The initial uptake of bis(ethylcyclopentadienyl)ruthenium after the inhibitor acetic acid (100 Pa; a layer with a one-molecule gap in each cell wherever it stays, which leaves SiOCH with none) on TiN(111), with a full layer of O in the places of the next N, and H on one O in three versus methylated amorphous SiO2 (a model of SiOCH), with 2.8 Si-CH3 and 1.4 OH per nm² (precursor pressure of 10 Pa) was studied in transition-state theory on optB88-vdW//r2SCAN+rVV10 (no better than guessing on published processes) (remark: r2SCAN+rVV10 missed its lab check on sticking probabilities; first steps on ideal surfaces, not a film's selectivity; one patch of a glass that a learned potential made; the limits are for a further step that takes 1 s or no time; the slab may have a lower form; this approach missed its lab check on selectivity; uptake on SiOCH may be too high; uptake on oxidised TiN is rough), where its lower limit of log10 of the uptake rate on oxidised TiN over that on SiOCH (150 °C) equals 2.2 and its upper limit of log10 of the uptake rate on oxidised TiN over that on SiOCH (150 °C) equals 18.1.